First-principles data

BLYP run on GeSi5C5Sn (#156) finished: density of states within about 0.4 eV of the Fermi level = 0.118 states/eV per atom
HSE06 run on PtSe2 (platinum selenide) (#227), in the PtS2 lattice finished: calculated smallest direct gap = 1.259 eV
r²SCAN run on Na2Cu2ZrTe4 (sodium copper zirconium telluride) (#12) (remark: without LO-TO splitting) finished: highest zone-center phonon = 194 cm⁻¹
rVV10 run on HfPbSe3Te (P3m1) finished: density of states within about 0.2 eV of the Fermi level = 0.310 states/eV per atom